Calculated properties

1. SnF4 (R3m): r2SCAN Fröhlich polaron coupling constant αe of conduction-band electrons 3.04, electron Fröhlich polaron binding energy E_pol 160.3 meV, Fröhlich αh 12.80, mean longitudinal optical phonon energy ħω_LO 51 meV, high-frequency dielectric constant ε∞ used in the polaron model 2.51, static dielectric constant used in the polaron calculation 8.3